According to PBE+D3, tetragonal CsO2 [I4/mmm] has a spin moment of O of 0.32 μB.